DFT results

Crystal & Symmetry & Case & Theory & Remark & Result \\
\hline
pseudomorphic Al on Pd(111) & - & 3 monolayers & r2SCAN+rVV10 & the slab's magnetism may be an artefact & work function 3.89 eV; shortest distance from the first layer to substrate Pd 2.51 Å; magnitude of the top layer's Hirshfeld spin moment per atom 0.01 μB \\
monoclinic HfO2 & - & interstitial Co diffusion, path: the lowest for long-range travel within one plane, charge 0 & r²SCAN & a rival form or path lies close; the supercell may bias an open shell's anisotropy; not checked against measurements & migration barrier at a hydrostatic volume change of -1.5% 2.301 eV; migration barrier at a hydrostatic volume change of +1.5% 1.988 eV; migration barrier at -2% biaxial strain in the (001) plane 2.397 eV; migration barrier at +2% biaxial strain in the (001) plane 1.918 eV; migration barrier at -1% strain under uniaxial stress along [100] 2.181 eV; migration barrier at +1% strain under uniaxial stress along [100] 2.091 eV \\
amorphous In-Ga-Zn oxide (In:Ga:Zn = 2:1:2) & - & O atom (bonded to 1 Ga and 2 Zn at 1.80 to 1.94 Å), defect-free, quenched sample 4 & HSE06 on r2SCAN geometries & such values missed their lab check; a learned potential made the glass; the sign means little, as η is near 1 & quadrupole coupling C_Q of ¹⁷O 5.07 MHz \\
clean Ir(111) surface after uptake of 11.8 F atoms/nm² & - & 0.76 nm^2 surface supercell & rev-vdW-DF2//r2SCAN+rVV10 & r2SCAN+rVV10 missed its lab check on level shifts & work function 8.23 eV; change in work function from the unmodified surface 2.46 eV \\
orthorhombic Hf2CuSi4 (hafnium copper silicide) & Cmcm, no. 63 & geometry optimized at the r²SCAN level, axis convention c < a < b & LAK & - & ballistic conductance per area (across the (001) plane) 0.368 ×10¹⁵ S/m²; ballistic conductance per area (across the (100) plane) 0.420 ×10¹⁵ S/m²; ballistic conductance per area (across the (010) plane) 0.177 ×10¹⁵ S/m²; ballistic conductance per area (across the (110) plane) 0.418 ×10¹⁵ S/m²; ballistic conductance per area (across the (101) plane) 0.355 ×10¹⁵ S/m²; ballistic conductance per area (across the (011) plane) 0.368 ×10¹⁵ S/m² \\
interstitial oxygen in amorphous indium gallium zinc oxide (In:Ga:Zn = 1:4:1) & - & at a site where it rests at charge 0 as a peroxide ion, with O bonded to In at 2.17 Å, In at 2.23 Å, and O bonded to Ga at 1.93 Å, Ga at 2.02 Å & HISS & a learned potential made the glass; not checked against measurements, and a related check on crystals missed; a single hole may be bound too weakly; one site in one model & transition level below conduction band (0/-1) 1.23 eV; transition level below conduction band (-1/-2) 1.86 eV; transition level above valence band (0/-1) 2.58 eV; transition level above valence band (-1/-2) 1.95 eV \\
wurtzite AlN with Hf on 6.25% of the cation sites and compensating vacancies on 2.08% of the cation sites & - & (0001) film at +2% biaxial strain, one quasi-random Al44Hf3N48 cell, single domain & r2SCAN+rVV10 & - & clamped-ion piezoelectric constant e33 -0.34 C/m²; internal-strain part of the piezoelectric constant e33 2.57 C/m²; clamped-ion elastic constant C33 419 GPa \\
Ti(CH3CH(CH2)CH3)(CH3)Cl2 adsorbed on Al-terminated γ-TiAl(110) & - & - & rev-vdW-DF2 & - & net Bader charge on the adsorbate -1.80 e; work function change on adsorption (one adsorbate per 1.37 nm²) -0.05 eV; highest harmonic wavenumber of the adsorbate 3015 cm-1 \\
CH3C(C)C(CH2)CH2(ads) → CH3C(C)C(CH)CH2(ads) + H(ads) on the Ru(10-15) surface & - & - & optB88-vdW//rev-vdW-DF2 & the same calculation in rev-vdW-DF2 missed its lab check & activation barrier from the adsorbed reactant 1.10 eV \\
Ga-Zn-O in the amorphous phase (Ga:Zn at. ratio 1:1) & - & O atom (neighbours Ga at 1.83 Å (which has 4 O), Ga at 1.94 Å (5 O), Ga at 2.00 Å (5 O)), pristine, quenched model 1 & LAK ΔSCF on r2SCAN geometries & not checked against measurements; a learned potential made the glass & core-level O 1s binding-energy shift (relative to its element's mean in the defect-free film) -0.02 eV \\
Ag(110) surface & - & - & GGA-PBEsol & - & work function 4.29 eV \\
Si(111) surface with each topmost Si atom bonded to one H atom & - & etch step (*Si)3Si(NH2) + HCl(g) → (*Si)2SiCl(NH2) + *SiH (HCl breaking the Si-Si back bond), supercell cross-section 1.15 nm² & transition-state theory on r2SCAN+rVV10 & this method missed its lab check on barriers; a lower path may exist & log10 of the rate of crossing the barrier in s⁻¹ (from the gas at 1 Torr, per free site, 25 °C) -19.1; log10 of the rate of crossing the barrier in s⁻¹ (from the gas at 1 Torr, per free site, 250 °C) -9.9; log10 of the rate of crossing the barrier in s⁻¹ (from the gas at 1 Torr, per free site, 600 °C) -4.9; log10 of the rate constant of crossing the barrier in s⁻¹ (from the adsorbed state, 25 °C) -14.3; log10 of the rate constant of crossing the barrier in s⁻¹ (from the adsorbed state, 250 °C) -2.8; log10 of the rate constant of crossing the barrier in s⁻¹ (from the adsorbed state, 600 °C) 3.4 \\
amorphous InGaZnO_x (In/Ga/Zn molar ratio 5/1/6) & - & Ga atom (neighbours O at 1.85, 1.94, 2.05 and 2.10 Å; H at 1.59 Å; nearest metal Zn at 3.14 Å; 1.59 Å from the defect) at interstitial H (charge -1; as H on metal; nearest metals Ga at 1.6 Å, Ga at 2.4 Å, Zn at 2.4 Å, Zn at 2.9 Å and In at 3.2 Å) & r²SCAN & such values missed their lab check; a learned potential made the glass; usually not the lowest form at this charge & quadrupole coupling C_Q of ⁷¹Ga -30.7 MHz; field-gradient asymmetry η 0.11 \\
Rh & Fm-3m & Au on Rh's site & GGA-PBEsol & this method missed its lab check & isotropic principal value of the elastic dipole (positive if it expands the crystal) 6.2 eV \\
orthorhombic Ca2Pd2Ge (calcium palladium germanide) & Fdd2, no. 43 & geometry optimized at the r²SCAN level, axis convention c < a < b & r2SCAN+SOC + Boltzmann transport with a constant mean free path & the same calculation in r2SCAN missed its lab check; the mean Hall coefficient's sign depends on the scattering that is assumed; so anisotropic that a polycrystal's value can lie far from the mean & ordinary weak-field Hall coefficient at 295 K (negative if electron-like) (field along a) -53.2 ×10⁻¹⁰ m³/C; ordinary weak-field Hall coefficient at 295 K (negative if electron-like) (field along b) -30.8 ×10⁻¹⁰ m³/C; ordinary weak-field Hall coefficient at 295 K (negative if electron-like) (field along c) -3.96 ×10⁻¹⁰ m³/C; ordinary weak-field Hall coefficient at 295 K (negative if electron-like) (averaged over directions) -29.3 ×10⁻¹⁰ m³/C \\
a free-standing (111) film of 5 cation layers cut from monoclinic (P21/c) ZrO2 & - & with 2 H2O taken up on each face per 49 Å² cell & LDA on r2SCAN+rVV10 geometries & the same calculation in r2SCAN+rVV10 missed its lab check & surface energy (mean of both faces, relative to the crystal and free H2O at 0 K) 0.24 J/m²; energy change from the bare film (per H2O taken up, negative if favorable) -1.975 eV \\
non-crystalline Al2O3 carrying 7.2 OH per nm² of surface & - & N atom (in C10H31N5Ta; bonded to 2 C and Ta; one of 4 alike) of reacted Ta(NMe2)5 (turned into C10H31N5Ta (with H from the slab, on O)), adsorbate coverage of 0.45 per nm² & PBEsol ΔSCF on r2SCAN+rVV10 geometries & not checked against measurements; one small patch, and a learned potential made the glass; the surface is metastable, as it has a lower form; other products may be lower & core-level N 1s binding-energy shift (relative to N bonded to 2 C and Ta in gaseous Ta(NMe2)5, the mean over its unlike such atoms) -0.01 eV \\
the gas-phase abstraction Rh(cod)Cp + CH3 → Rh(cyclo[CH2CH2CHCHCH2CHCHCH])Cp + CH4 & - & cod: 1,5-cyclooctadiene & transition-state theory with Eckart tunneling on PW6B95-D3(BJ)//ωB97X-D3(BJ) & not checked against measurements & log10 of the rate constant in cm³ molecule⁻¹ s⁻¹ (100 °C, high-pressure limit) -15.9; log10 of the rate constant in cm³ molecule⁻¹ s⁻¹ (200 °C, high-pressure limit) -15.4; log10 of the rate constant in cm³ molecule⁻¹ s⁻¹ (300 °C, high-pressure limit) -15.0; log10 of the rate constant in cm³ molecule⁻¹ s⁻¹ (400 °C, high-pressure limit) -14.7 \\
Hf-doped rutile TiO2 (1 Hf replacing Ti in 8 formula units) & - & biaxially strained (001) film, ε = 0%, space group C2/m & HSE06 on r2SCAN+rVV10 geometries & not checked against measurements & calculated band gap 3.54 eV \\
W_3 adsorbed on pristine β-Si3N4(0001) & - & most stable configuration found, no reaction with the surface & GGA-PBEsol & the same calculation in r2SCAN+rVV10 missed its lab check; an atom lies within the surface; rests on an intact structure that is metastable against reacting with the surface; the surface is metastable, as it has a lower form & energy to detach one atom as an isolated adatom 0.02 eV \\
amorphous InGaZnO_x (In/Ga/Zn molar ratio 10/1/1) & - & O atom (neighbours Ga at 1.90 Å (which has 4 O), In at 2.09 Å (5 O), In at 2.29 Å (6 O), In at 2.29 Å (4 O); 2.69 Å from the defect) at an O vacancy (charge 0; the missing O was bonded to 3 In; nearest metals In at 2.0 Å, In at 2.1 Å, In at 2.3 Å, In at 2.9 Å and Zn at 3.2 Å) & HSE06 ΔSCF on r2SCAN geometries & not checked against measurements; a learned potential made the glass; it may ionize in a larger cell & core-level O 1s binding-energy shift (relative to its element's mean in the defect-free film) 0.52 eV \\
one Mo atom on a free-standing graphene membrane with an O-substituted one-ring nanopore (6 C atoms missing, 6 rim atoms replaced by O) & - & - & r2SCAN+rVV10 & not checked against measurements & barrier to pass through the sheet from where it lands 0.10 eV; barrier to pass through the sheet from its deepest site 1.78 eV \\
amorphous InGaZnO4 & - & O atom (neighbours Ga at 1.91 Å (which has 4 O), In at 2.21 Å (4 O), In at 2.33 Å (6 O), In at 2.42 Å (6 O); 1.95 Å from the defect) at an O vacancy (charge +2; the missing O was bonded to 3 In and 1 Zn; nearest metals In at 2.2 Å, Zn at 2.3 Å, In at 2.4 Å, In at 2.6 Å and Ga at 3.1 Å), 1 eV broadening, energy scale calibrated to ZnO's measured peak & r2SCAN with half a core hole & not checked against measurements; a learned potential made the glass & peak cross-section of the O K-edge absorption (1st of 3 peaks) 1.20 Mb; peak cross-section of the O K-edge absorption (2nd of 3 peaks) 1.14 Mb; peak cross-section of the O K-edge absorption (3rd of 3 peaks) 0.44 Mb \\
gas-phase dissociative ionization e⁻ + Ta(NMe2)4 → Ta(NMe2)3 + NMe2⁺ + 2 e⁻ & - & - & r2SCAN-D4//ωB97X-D3(BJ) & not checked against measurements; a ground state's spin is unsure; the ion is taken intact, though it has a lower isomer & thermochemical threshold energy at 0 K 12.06 eV \\